Calculated properties

* In₂Zn₅Te₄Se₄ (C2, No. 5): HSE06 energy of mixing from Zn5In2Se8 and Zn5In2Te8 in the I-4m2 structure 17.90 meV/atom